| crystal | case | theory | remark | result |
|---|---|---|---|---|
| polar orthorhombic (Pca21) Hf0.5Zr0.5O2 with Al on 6.25% of the cation sites and H on 3.12% of the anion sites | stress-free, one quasi-random Hf15Zr15Al2O62H2 cell, uniform polarization reversal with the polar and spacer layers swapping roles | r²SCAN+rVV10 | not checked against measurements; the saddle didn't fully converge; the band's highest image may be no saddle | switching barrier 86.1 meV per formula unit |
| wurtzite AlN with Ca on 4.17% of the cation sites and Ge on 4.17% of the cation sites | stress-free, one quasi-random Al44Ca2Ge2N48 cell, uniform polarization reversal through the layered hexagonal structure | DFT-r2SCAN | not checked against measurements | switching barrier 255.7 meV per formula unit; energy of the reversed state relative to the start, with the dopants left in place 2.9 meV per formula unit; spontaneous polarization (half the charge switched along c) 132.7 μC/cm² |
| polar orthorhombic (Pca21) HfO2 with Nd on 6.25% of the cation sites and compensating vacancies on 1.56% of the O sites | (001) film at 0% biaxial strain, one quasi-random Hf30Nd2O63 cell, lowest unconstrained path found for polarization reversal in 32 formula units | r²SCAN+rVV10 | not checked against measurements | switching barrier 38.7 meV per formula unit |
| indium-doped ZrO₂ in the polar Pca2_1 phase, In on 6.25% of cation sites with compensating V_O on 1.56% of O sites | (001) layer under equibiaxial strain of 0%, one Zr₃₀In₂O₆₃ special quasi-random cell, domain-wall-free polarization reversal through the tetragonal phase | DFT (LDA) | not checked against measurements | switching barrier 29.0 meV per formula unit; energy of the reversed state relative to the start, with the dopants left in place 1.3 meV per formula unit; spontaneous polarization (half the charge switched along c) 51.9 μC/cm² |
| polar orthorhombic (Pca21) Hf₀.₅Zr₀.₅O₂ with Sc on 6.25% of the cation sites and W on 3.12% of the cation sites | cell relaxed to zero stress, single Zr₁₅Hf₁₄Sc₂WO₆₄ SQS, lowest-energy polarization inversion path found with no imposed uniformity, 32 f.u. | HSE06 on r²SCAN+rVV10 geometries | not checked against measurements | switching barrier 38.4 meV per formula unit |
| polar orthorhombic (Pca21) Hf0.5Zr0.5O2 with La on 6.25% of the cation sites and W on 3.12% of the cation sites | stress-free, one quasi-random Zr15Hf14La2WO64 cell, lowest unconstrained path found for polarization reversal in 32 formula units | HSE06 on r²SCAN+rVV10 geometries | not checked against measurements | switching barrier 16.8 meV per formula unit |
| wurtzite AlN with Ga on 4.17% of the cation sites and Lu on 4.17% of the cation sites | stress-free, one quasi-random Al44Ga2Lu2N48 cell, lowest unconstrained path found for polarization reversal in 48 formula units | DFT-r2SCAN | not checked against measurements | switching barrier 84.6 meV per formula unit |
| polar orthorhombic (Pca21) HfO₂ with Sr on 6.25% of the cation sites and W on 6.25% of the cation sites | zero stress, single Hf₂₈Sr₂W₂O₆₄ SQS, homogeneous polarization switching via the tetragonal phase | DFT-PBEsol | not checked against measurements | switching barrier 34.3 meV per formula unit; energy of the reversed state relative to the start, with the dopants left in place -11.8 meV per formula unit; spontaneous polarization (half the charge switched along c) 52.0 μC/cm² |
| polar orthorhombic (Pca21) HfO2 with N on 3.12% of the anion sites and compensating vacancies on 1.56% of the O sites | (001) film at 0% biaxial strain, Hf32O61N2 cell, uniform polarization reversal with oxygen crossing the cation planes, through Pbcm | DFT (LDA) | not checked against measurements | switching barrier 180.5 meV per formula unit; energy of the reversed state relative to the start, with the dopants left in place 20.8 meV per formula unit; spontaneous polarization (half the charge switched along c) 67.1 μC/cm² |
| polar orthorhombic (Pca21) Hf₀.₅Zr₀.₅O₂ with La on 3.12% of the cation sites and P on 3.12% of the cation sites | cell relaxed to zero stress, single Hf₁₅Zr₁₅LaPO₆₄ SQS, lowest-energy polarization inversion path found with no imposed uniformity, 32 f.u. | DFT (LDA) | not checked against measurements; its saddle is one of uniform reversal | switching barrier 22.8 meV per formula unit |
| polar orthorhombic (Pca21) Hf0.5Zr0.5O2 with Al on 6.25% of the cation sites and compensating vacancies on 1.56% of the O sites | (001) film at +1% biaxial strain, one quasi-random Hf15Zr15Al2O63 cell, uniform polarization reversal through the tetragonal structure | DFT-PBEsol | not checked against measurements; the tetragonal structure is distorted | switching barrier 39.6 meV per formula unit; energy of the reversed state relative to the start, with the dopants left in place 31.0 meV per formula unit; spontaneous polarization (half the charge switched along c) 41.0 μC/cm² |
| wurtzite ZnO with Ge on 2.08% of the cation sites and compensating vacancies on 2.08% of the cation sites | stress-free, one quasi-random Zn46GeO48 cell, lowest unconstrained path found for polarization reversal in 48 formula units | HSE06 on r²SCAN+rVV10 geometries | not checked against measurements | switching barrier 48.0 meV per formula unit |
| wurtzite GaN co-doped with Be (4.17% of cation sites) and Sn (4.17% of cation sites) | cell relaxed to zero stress, single Ga₄₄Be₂Sn₂N₄₈ SQS, lowest-energy polarization inversion path found with no imposed uniformity, 48 f.u. | HSE06 on r²SCAN+rVV10 geometries | not checked against measurements | switching barrier 106.3 meV per formula unit |
| wurtzite AlN with Zn on 16.7% of the cation sites and Zr on 16.7% of the cation sites | (0001) film at 0% biaxial strain, one quasi-random Al32Zn8Zr8N48 cell, uniform polarization reversal through the layered hexagonal structure | HSE06 on r²SCAN+rVV10 geometries | not checked against measurements | switching barrier 311.1 meV per formula unit |
| polar orthorhombic (Pca21) ZrO2 with Ge on 3.12% of the cation sites and Sn on 3.12% of the cation sites | stress-free, one quasi-random Zr30GeSnO64 cell, uniform polarization reversal with oxygen crossing the cation planes, through Pbcm | HSE06 on r²SCAN+rVV10 geometries | not checked against measurements | switching barrier 173.2 meV per formula unit |
| ZrO₂ (orthorhombic, Pca21, polar) with 3.12% of the anions replaced by S | zero stress, Zr₃₂O₆₂S₂ supercell, homogeneous switching via Pbcm with O atoms crossing the cation planes | DFT (LDA) | not checked against measurements | switching barrier 91.4 meV per formula unit; energy of the reversed state relative to the start, with the dopants left in place 0.2 meV per formula unit; spontaneous polarization (half the charge switched along c) 58.3 μC/cm² |